scalar-relativistic MP2 gives a free pair of neutral bromine and rhenium atoms (lowest-energy state found, classical scattering from the repulsive branch, as a function of c.m. collision energy) (remark: not checked against measurements) a momentum-transfer cross section at 100 eV of 4.89 Å², a momentum-transfer cross section at 300 eV of 3.17 Å², a momentum-transfer cross section at 1000 eV of 1.78 Å² and a momentum-transfer cross section at 3000 eV of 0.989 Å².